Ni1 Pt2 Si4 in R-3m, rhombohedral, neutral silicon vacancy (V_{Si}) (9-fold site), supercell of 28 atoms / HSE / D(E) averaged from about 0.4 eV below to about 0.4 eV above E_F: 0.283 states/eV per atom
Ge1 Si7 in R-3m, rhombohedral, biaxially strained by +0.8% in the (0001) plane ({111} in cubic notation) / WC / D(E) averaged from about 0.4 eV below to about 0.4 eV above E_F: 0.482 states/eV per atom